Computed values

* Co12MoNbTa2 (space group No. 5), neutral point defect V_Co (site 1 of 6), vs. pure elements, 32 atoms/cell: r2SCAN ΔEf 1.77 eV